{"formula": "amorphous form of InGaZnO4", "case": "O atom (bonded to 2 In, 1 Ga and 1 Zn; 3.74 Å from the defect) at an O vacancy (charge +2; the missing O was bonded to 1 In, 1 Ga and 1 Zn; nearest metals In at 2.1 Å, Ga at 2.3 Å, Zn at 2.4 Å, In at 3.0 Å and In at 3.4 Å)", "xc": "LAK on r2SCAN geometries", "remark": "such values missed their lab check; a learned potential made the glass", "¹⁷O quadrupole coupling constant (C_Q) [MHz]": -2.17}